First-principles data

TaN (P-6m2), cleavage through a sheet of V on Ta sites in the (10-10) plane, WC-type structure, 2.95 V per nm² or 1 per 4 primitive cells of the plane, neutral cell, cut between atomic planes 1.70 Å apart, with N outermost on one side and Ta on the other, with V in the crystal before cleaving by DFT-r2SCAN (remark: r2SCAN probably overstates the clean faces' magnetism) → QTAIM atomic charge q(V) 1.25 e, minimum V-N distance 2.196 Å, out-of-plane expansion at the sheet -0.05 Å